DFT results

When MgTi4N5(010) surface (Immm) (slab thickness = 4.2 Å) is calculated with r²SCAN+rVV10, the work function is 2.61 eV.

We ran WC on the (10-10) surface of ScAu5 (P-62m) (13.0 Å film) and found that its work function is 4.76 eV.

When NbCu2(10-11) surface (P6/mmm) (slab thickness = 10.5 Å) is calculated with r2SCAN, the work function is 4.36 eV.

When HfPd2Cu(100) surface (I4/mmm) (slab thickness = 5.9 Å) is calculated with r2SCAN, the work function is 4.29 eV.